* Hf2ZrNi4Bi2Sb2 (I-42m): HSE06 calculated minimum direct band gap 1.21 eV, bandgap calculated with spin–orbit coupling (SOC) 0.74 eV, calculated direct gap E<sub>g</sub>,dir with spin-orbit coupling included 1.12 eV
* CaZnV<sub>2</sub>O<sub>6</sub> (#2): r²SCAN+U effective valence band density of states (300 K) 2.4e+20 cm⁻³, ΔE to next VB (same spin) 0.01 eV, energy separation between the spin-up and spin-down valence-band maxima 2.28 eV
* Rh2CuGa (Fm-3m): r2SCAN mean atomic volume 13.1 Å³ per atom
* HfZr<sub>2</sub>Sn (#123): r2SCAN Hf–Sn nearest-neighbor distance 3.13 Å, smallest zirconium–zirconium separation d<sub>min</sub> 3.13 Å
* CaBiO(PO4) (P-1): r2SCAN bulk modulus B 56 GPa
* Na<sub>2</sub>Ge<sub>2</sub>Se<sub>5</sub> (#33): r²SCAN+rVV10 formation energy from the elements -0.71 eV/atom
* LiRh<sub>2</sub>Ge (#225): r2SCAN occupation n_4d per Rh atom 8.5, DOS-weighted average of E − E<sub>F</sub> over occupied Rh 4d states -2.46 eV, occupation n_4s per Ge atom 1.3, DOS-weighted average of E − E<sub>F</sub> over occupied Ge 4s states -9.64 eV, occupation n_4p per Ge atom 2.8, DOS-weighted average of E − E<sub>F</sub> over occupied Ge 4p states -4.17 eV
* HfZr<sub>2</sub>Ir<sub>3</sub> (#71): r2SCAN CIELAB lightness 77, redness (a*) 1, b* (CIELAB color) 5, colour coordinate C* (CIELAB) 5
* Pd(AsF6)2 (P-1): r²SCAN+rVV10 average Pd Bader charge 1.43 e, average As Bader charge 3.25 e, average F Bader charge -0.66 e
* Ta<sub>5</sub>Nb<sub>4</sub>Au<sub>2</sub> (#2): r2SCAN occupation n_5d per Ta atom 4.0, DOS-weighted average of E − E<sub>F</sub> over occupied Ta 5d states -1.94 eV, occupation n_4d per Nb atom 4.3, DOS-weighted average of E − E<sub>F</sub> over occupied Nb 4d states -1.88 eV, occupation n_5d per Au atom 9.5, DOS-weighted average of E − E<sub>F</sub> over occupied Au 5d states -5.35 eV
* RbLuGeSe<sub>3</sub> (#11): r²SCAN + SOC spin splitting of the valence band 0.00 meV, valence-band linear Rashba/Dresselhaus spin-splitting coefficient 0.00 eV Å, conduction-electron spin splitting 0.00 meV, CB spin-splitting coefficient α 0.00 eV Å
* La<sub>5</sub>Au<sub>2</sub>Ga (#140): r2SCAN net μ<sub>spin</sub> (SOC) 0.96 μB per formula unit
* C30H34N8O8 (P-1): r²SCAN+rVV10 formation energy from the elements -0.24 eV/atom
* CuHfSnS<sub>3</sub> (#51), Sn-119 Moessbauer spectrometry: r²SCAN+rVV10 chemical isomer shift of tin relative to SnO<sub>2</sub> or CaSnO<sub>3</sub> 3.41 mm/s, ΔE<sub>Q</sub>(Sn) 2.24 mm/s, EFG V<sub>zz</sub> (Sn) -27.0 ×10²¹ V/m², quadrupole asymmetry parameter for tin 0.14
* Zr<sub>8</sub>ZnC<sub>4</sub> (#87): r2SCAN formation energy from the elements -0.65 eV/atom
* TlCuPu2Se4 (Cmcm): r²SCAN+rVV10 magnetic moment 0.00 Bohr magnetons per atom
* ordered CuSn<sub>0.5</sub>Si<sub>0.5</sub>As<sub>2</sub> (#82): r2SCAN real permittivity ε′ at 633 nm 2.5, imaginary part of the relative permittivity at 633 nm 6.8
* Pd2CuAl (Fm-3m): r2SCAN R(450 nm) 46 %, R(550 nm) 57 %, R(633 nm) 61 %, R(650 nm) 62 %
* Ag2InAl2 (P4/mbm): r2SCAN formation energy from the elements 0.07 eV/atom
* Hf<sub>2</sub>Zr<sub>2</sub>C<sub>3</sub> (#12): r2SCAN elastic stiffness constant C<sub>44</sub> 142 GPa, elastic stiffness constant C<sub>55</sub> 128 GPa, elastic stiffness constant C<sub>66</sub> 136 GPa, elastic stiffness constant C<sub>15</sub> 17.3 GPa, elastic stiffness constant C<sub>25</sub> -1.5 GPa, elastic stiffness constant C<sub>35</sub> 15.2 GPa
* Sc2IrPd3Sn4 (P-4m2): r2SCAN unscreened Drude plasma energy 3.65 eV, unscreened plasma energy (minimum over polarisation directions) 3.26 eV, energy of the lowest-lying plasmon 13.88 eV, −Re(ε)/Im(ε) at a wavelength of 633 nm 0.22, solar absorptance of an opaque sample 40 %, fraction of daylight transmitted by a 10-nm-thick film 25 %
* BaMg<sub>4</sub>AgIn<sub>2</sub> (#166): r2SCAN DOS at E<sub>F</sub> 0.30 per eV per atom
* CaV2O6 (C2/m): r2SCAN elastic stiffness constant C<sub>44</sub> 62.6 GPa, elastic stiffness constant C<sub>55</sub> 35.8 GPa, elastic stiffness constant C<sub>66</sub> 20.7 GPa, elastic stiffness constant C<sub>15</sub> -22.1 GPa, elastic stiffness constant C<sub>25</sub> -1.0 GPa, elastic stiffness constant C<sub>35</sub> -24.1 GPa
* Mg3ZnSn2 (Ibam): r2SCAN Zn–Sn nearest-neighbor distance 2.83 Å, Mg–Sn nearest-neighbor distance 2.88 Å